DFT results

- the reactant complex of the gas-phase reaction Ru(tmm)(CO)2 + Si(OH)(CH3)(OSiH3)2 → RuH(OSi(CH3)(OSiH3)2)(tmm)(CO)2, singlet; second reactant: a molecular model of a silanol beside a methyl; surface modeled: a low-k organosilicate; tmm: trimethylenemethane: ωB97X-D3(BJ) d(H–O) for the bond broken by the reaction 0.96 angstrom, Mayer bond order of the reaction's scissile H–O bond 0.91, d(Ru–H) for the bond formed by the reaction 3.34 angstrom, Ru-H MBO (bond formed on reaction) 0.00, d(Ru–O) for the bond formed by the reaction 4.08 angstrom, Ru-O MBO (bond formed on reaction) 0.00
- clean AlN(11-20), reaction In (adatom) + Al (top layer) → In (top layer) + Al (adatom) (an adatom's exchange into the top layer), 1.07 nm² cell: transition-state theory on r2SCAN+rVV10 (remark: not checked against measurements) log10(k/s⁻¹) from an intermediate at 1100 °C 0.7, log10(k/s⁻¹) from an intermediate at 1350 °C 2.6, log10(k/s⁻¹) from an intermediate at 1600 °C 4.0
- gaseous PdCpF, name: (cyclopentadienyl)fluoropalladium: binary-encounter-Bethe (BEB) theory on Hartree-Fock orbitals with an ωB97M-V threshold (remark: not checked against measurements; Hartree-Fock's electronic state may differ from DFT's; a ground state's spin is unsure) maximum of the total ionization cross section σ_ion(E) for electron collisions 15.4 Å², electron ionization (EI) cross-section peak energy 86 eV
- ordinary bond between two Si atoms close to where nitrided SiO2 meets the (001) face of silicon, 1.2 Å into the Si from interface 1, total charge 0, reaction: Si-Si + HCl → Si-Cl + H-Si: r²SCAN (remark: one path at one site in one model; not checked against measurements) initial-state energy, E_IS, with the lone neutral site and HCl in the gas phase as the energy zero -0.13 eV, FS energy referenced to the separated reactants, neutral site and gas-phase HCl -0.12 eV
- amorphous Ga-Zn-O with Ga:Zn = 1:2, O atom (bonded to 4 Zn at 1.94 to 2.12 Å), defect-free, quenched sample 1: r²SCAN (remark: such values missed their lab check; a learned potential made the glass) ¹⁷O QCC (C_Q) 5.05 MHz, electric field gradient asymmetry parameter 0.22
- GaAs (F-43m) with Ge replacing 3.12% of the Ga atoms (6.9×10²⁰ cm⁻³), periodic array of neutral dopants, at the undoped r2SCAN lattice, no spin-orbit coupling: LAK on r2SCAN geometries (remark: not checked against measurements; the conduction band edge is ill-defined) doping-induced shift of the lowest level of the split conduction band edge -0.284 eV, spectral weight of the lowest CBM-derived level 48 %, doping-induced shift of the second-lowest level of the split conduction band edge 0.073 eV, Bloch spectral weight of the next-to-lowest level of the split CB edge 49 %
- hydroxylated monoclinic HfO2(-111), with 2.3 terminal OH and 2.3 bridging OH per nm², surface O atom (bonded to 2 Hf, and to C of the adsorbate; 0.5 Å below the adsorbate-free surface's top heavy atom) beside intact adsorbed hexafluoroacetylacetone (enol), coverage 0.76 per nm²: HSE06 ΔSCF on r2SCAN+rVV10 geometries (remark: its lab check passed, but had no case like this; at best metastable, as a reacted form is lower; a bond of the surface opens) O 1s binding energy (referenced to the vacuum level of the adsorbate-free surface, calibrated to one measured line) 537.07 eV, ΔBE(O 1s) vs. the substrate peak 1.87 eV
- InGaZnO4 in the amorphous phase, O atom (bonded to 2 In and 1 Ga at 1.82 to 2.20 Å), defect-free, quenched sample 2: LAK on r2SCAN geometries (remark: such values missed their lab check; a learned potential made the glass) ¹⁷O QCC (C_Q) 4.29 MHz
- a-InGaZnO (In:Ga:Zn = 3:1:2), O atom (bonded to 3 In; 3.12 Å from the defect) at an O vacancy (charge 0; the missing O was bonded to 2 In and 1 Ga; nearest metals In at 1.7 Å, In at 1.9 Å, Ga at 2.3 Å, In at 3.3 Å and In at 3.7 Å): r²SCAN (remark: not checked against measurements; a learned potential made the glass; it may ionize in a larger cell; with the core hole its sign may differ) initial-state contribution to the O 1s binding energy shift from the average over O atoms in the defect-free film 0.04 eV, initial-state chemical shift of the O 1s XPS binding energy from the same atom's defect-free value -0.20 eV
- phosphorus adatom on a free-standing trigonal-prismatic (2H) MoTe2 monolayer: rev-vdW-DF2 (remark: not checked against measurements) binding energy of the free neutral atom to the sheet (positive if bound) 0.82 eV
- adsorbate-free Ru(0001), C atom (in C13H17HfO; bonded to 3 H and C; C-C 1.47 Å) of reacted Hf(MeCp)2Me(OMe) (split into C13H17HfO (on Ru) and CH3 (on Ru)), coverage 0.63 per nm²: RPBE ΔSCF on r2SCAN+rVV10 geometries (remark: its lab check passed, but had no case like this; other products may be lower) C 1s binding energy (referenced to the Fermi level, calibrated to one measured line) 284.71 eV
- diamond cubic Si, vanadium interstitial, charge 0, spin 5/2, about Td symmetry, nucleus: Si with 4 Si at 2.35 to 2.40 Å and 1 V at 2.72 Å, 2.72 Å from the atom with the most spin, mean of 6 alike: r2SCAN on HSE06 geometries (remark: the ground state is unsure; rough, as it's sensitive to the k-mesh; the isotropic part lacks core polarization) ²⁹Si a_iso 5.07 MHz, b(²⁹Si) (A∥ = a + 2b) -1.69 MHz
- InN(0001) 2×2 (N adatoms, H-covered), reaction H* + H* → H2(g) (recombinative desorption) at an adatom and the nearest rest atom (N-H and In-H), 1.30 nm² cell: r2SCAN+rVV10 Bader net atomic charge on the reacting In atom, transition state 1.43 e, Bader net atomic charge on the reacting N atom, transition state -1.28 e
- Al(CH3CH(CH2)CH3)(Me-amd) adsorbed on Al/Co-terminated CoAl(110), Me-amd: N,N'-dimethylacetamidinate: optB88-vdW//rev-vdW-DF2 (remark: the same calculation in rev-vdW-DF2 missed its lab check) formation energy relative to Al(s), CH4(g), NH3(g) and H2(g) 3.51 eV
- amorphous In-Ga-Zn oxide (In:Ga:Zn = 1:3:2), Ga atom (neighbours O at 1.78, 1.81 and 1.83 Å; nearest metal In at 2.95 Å; 3.72 Å from the defect) at an O vacancy holding one H (charge 0; as H on metal; the missing O was bonded to 1 In, 1 Ga and 1 Zn; nearest metals Zn at 1.9 Å, In at 2.2 Å, Ga at 2.9 Å, Zn at 3.3 Å and Zn at 3.7 Å): HSE06 on r2SCAN geometries (remark: not checked against measurements; a learned potential made the glass; this method's Ga and In couplings were 30 to 70% too small in two measured radicals; the isotropic part lacks core polarization; this form is never the stable one in HSE06) A_iso(⁶⁹Ga) 526 MHz, smallest-magnitude ⁶⁹Ga A-tensor principal value 476 MHz, principal ⁶⁹Ga HFCC (middle in magnitude) 478 MHz, ⁶⁹Ga hyperfine coupling A_zz (largest-magnitude principal value) 625 MHz
- a-InGaZnO (In:Ga:Zn = 1:1:2), O atom (bonded to 2 In and 1 Zn; 3.76 Å from the defect) at interstitial H (charge +1; as a hydroxyl; nearest metals Ga at 2.3 Å, Zn at 2.4 Å, Ga at 2.7 Å, Zn at 2.9 Å and Ga at 3.6 Å): LAK on r2SCAN geometries (remark: such values missed their lab check; a learned potential made the glass) ¹⁷O QCC (C_Q) 3.35 MHz
- amorphous phosphosilicate with a 1:8 phosphorus-to-silicon atom ratio (represented by Si32P4O74), one N2 molecule, at one cell's bottleneck, in a ring of 11 Si, 1 P and 12 O atoms, centred 2.09 Å from the nearest atom of the undisturbed glass, closest contact N to O 2.52 Å: PBE0-D3(BJ) on r2SCAN+rVV10 geometries (remark: not checked against measurements; the glass is a bond-switching model) E_a for permeation (highest transition state on the easiest route through the glass vs. the free gas) 0.84 eV, energy barrier for diffusion along the easiest path through the glass (highest point minus lowest-energy site) 1.13 eV
- isolated neutral Sb–Tl atom pair, lowest electronic state found, classical scattering by the repulsive part of the potential, by centre-of-mass energy: scalar-relativistic r2SCAN (remark: not checked against measurements) momentum transfer cross-section σ_mt at a collision energy of 100 eV 5.87 Å², momentum transfer cross-section σ_mt at a collision energy of 300 eV 3.92 Å², momentum transfer cross-section σ_mt at a collision energy of 1000 eV 2.29 Å², momentum transfer cross-section σ_mt at a collision energy of 3000 eV 1.28 Å²
- the reaction HCHO* → CH2* + O* on Al/Ir-terminated IrAl(110): harmonic transition-state theory on rev-vdW-DF2 (remark: this method missed its lab check on barriers) lg(k_fwd/s⁻¹) at 200 °C 8.7, lg(k_fwd/s⁻¹) at 300 °C 9.5, lg(k_fwd/s⁻¹) at 400 °C 10.1, lg(k_rev/s⁻¹) at 300 °C, site-normalised, unit coverages 5.5, log10 of the fraction of gas-phase collisions with the surface that lead to reaction at 300 °C 0.0
- diffusion of the pair of substitutional S and a vacancy on Al sites in bulk L12 Al3Sc: PBEsol (remark: not checked against measurements) barrier to migration 1.35 eV
- Ti2N [P4_2/mnm, no. 136], F diffusing interstitially, in the fastest direction, along [001]: RPBE + harmonic transition-state theory on rescaled r2SCAN geometries and vibrations (remark: not checked against measurements) base-10 logarithm of the diffusivity D (m²/s) at 100 °C -8.7, base-10 logarithm of the diffusivity D (m²/s) at 400 °C -8.0, base-10 logarithm of the diffusivity D (m²/s) at 800 °C -7.7, Arrhenius activation energy E_a of diffusion at 400 °C 0.11 eV, log10 D_0 (D_0 in m²/s, T = 400 °C) -7.2
- scission of surface-bound CCC into surface-bound C2 and a carbon adatom on the Ni/Si termination of NiSi(111): RPBE//rev-vdW-DF2 (remark: not checked against measurements; the surface itself rearranges) reaction energy at infinite separation of the adsorbed species 0.14 eV
- [NbO(C2O4)(OH)(H2O)2](aq), distorted octahedral, singlet, ligand bound by 2 carboxyl O; ligand, in any protonation state: oxalate: ωB97M-V/SMD//B3LYP-D4 with no outer waters smallest Wiberg bond index for carboxy O atoms bound to Nb 0.46, largest Wiberg bond index between Nb and a carboxyl O of the ligand 0.56, Wiberg bond index for Nb–O(oxido) 1.92, niobium–hydroxo Wiberg bond order (WBO) 0.94, smallest Nb–O(water) Wiberg bond index (WBI) 0.21, maximum niobium–water bond order (Wiberg) 0.38
- single tantalum adatom on suspended monolayer InSe without defects: r2SCAN+rVV10 (remark: not checked against measurements; the atom pulls one of the sheet's from its place) through-plane migration barrier across the sheet from the landing site 1.10 eV